First-principles data

Task: estimate the DD-PBE0 on HSE06 geometries result for a complex of N replacing O and N replacing O (NO–NO) in m-zirconium(IV) oxide (charge -1, spin 1/2, on the O site with 4 Zr at a mean 2.21 Å and the O site with 4 Zr at a mean 2.21 Å, about Ci symmetry, nucleus: O with 3 Zr at 2.05 to 2.17 Å, 3.01 Å from the atom with the most spin, mean of 2 alike) (remark: this charge is never the stable one).
Answer: isotropic ¹⁷O hyperfine coupling a -1.73 MHz, axial ¹⁷O hyperfine coupling b (A∥ = a + 2b) -1.89 MHz, quadrupole coupling eQVzz/h of ¹⁷O -0.62 MHz and net spin on the atom (in its Voronoi cell) 0.012 electrons

Q: What does r2SCAN+rVV10 give for the etch step (*Ge)2(*GeH)Ge• + C2F6(g) → (*Ge)2(*GeH)GeF + CF3(CF2)(g) (the dangling bond taking F from C2F6) on Ge(100)-(2×1), with one H on each dimer atom (1.28 nm² cell) (remark: not checked against measurements)?
A: The adsorption energy before reaction (negative if bound) is -0.26 eV, the reaction energy (from the separated reactants to the separated products) is 0.48 eV, the reaction energy (from the separated reactants to the adsorbed products, before desorption) is 0.21 eV and the desorption energy of the gaseous product is 0.28 eV.

Q: What does DD-RSH-CAM give for O replacing Sb (OSb) in ordered AlSb0.125As0.875 in F-43m, No. 216 (alloy with an ordered atomic arrangement) (remark: a charge may not be stable; this method missed its lab check)?
A: The transition level above valence band (+1/0) is 1.15 eV, the transition level below conduction band (+1/0) is 0.63 eV, the transition level above valence band (0/-1) is 1.30 eV and the transition level below conduction band (0/-1) is 0.48 eV.

Q: What does HSE06 ΔSCF on r2SCAN+rVV10 geometries give for a surface Si atom (bonded to 3 Si, and to O of the adsorbate; 1.5 Å below the adsorbate-free surface's top heavy atom) beside reacted Si(OEt)4 (split into C6H15FO3Si (with F from the slab, with no bond to the surface) and C2H5O (on Si)) on Si(100)-(2×1), with one F on each dimer atom (coverage 0.85 per nm²) (remark: its lab check passed, but had no case like this; other products may be lower)?
A: The core-level Si 2p3/2 binding energy (from the vacuum level of the adsorbate-free surface, calibrated to one measured line) is 106.36 eV and the core-level Si 2p3/2 binding-energy shift (relative to the substrate's own line) is 0.64 eV.

Q: What does DFT-r2SCAN give for Cd replacing Al (CdAl) in Al7BN8 in Cm, No. 8 (atomically ordered alloy, substitution at the 4b Wyckoff site, 4 neighbouring N atoms, average site–N distance 1.90 Å) (remark: this charge state isn't settled)?
A: The distance from the Cd atom to its nearest neighbour, N (charge +3) is 2.04 Å, the displacement of the Cd atom from the lattice site (charge +3) is 0.32 Å, the distance from the Cd atom to its nearest neighbour, N (charge +2) is 2.06 Å, the displacement of the Cd atom from the lattice site (charge +2) is 0.40 Å, the distance from the Cd atom to its nearest neighbour, N (charge 0) is 2.15 Å and the displacement of the Cd atom from the lattice site (charge 0) is 0.08 Å.

Q: What does r2SCAN+rVV10 give for GaMe3 adsorbed on GaN(0001), with three Cl for every four top Ga atoms (molecular adsorption, coverage 0.95 nm⁻²) (remark: not checked against measurements; partly dissociated, with a bond stretched by over 18%; the slab has an unscreened polarization field; at best metastable, as a reacted form is lower in r2SCAN+rVV10; a bond of the surface opens)?
A: The adsorption energy (negative if bound) is -0.73 eV.

Q: What does rev-vdW-DF2 give for the band of the symmetric Si-N stretch of NH bonded to two Si (mixed with the symmetric Si-C stretch of CH3 bonded to Si; rock of CH3 bonded to Si; one mode per cell) at the reacting site after the step N-H* + SiMe2(NMe2)2 → N-SiMe2(NMe2)* + HNMe2 on β-Si3N4(0001) with 6.0 NH2 and 6.0 NH per nm² (1.5 nm² cell) (remark: not checked against measurements; the product may have lower forms; less sure, as it couples to atoms that were held)?
A: The infrared intensity (per cell, field normal to the surface) is 2.2 km/mol.

Task: estimate the DD-PBE0 on HSE06 geometries result for Ir on Ga's site in β-Ga2O3 in C2/m (charge +1, spin 1/2, on the Ga site with 6 O at a mean 2.00 Å, about Cs symmetry, nucleus: Ga with 4 O at 1.82 to 1.91 Å, 3.36 Å from the atom with the most spin).
Answer: quadrupole coupling eQVzz/h of ⁶⁹Ga 22.3 MHz and net spin on the atom (in its Voronoi cell) 0.004 electrons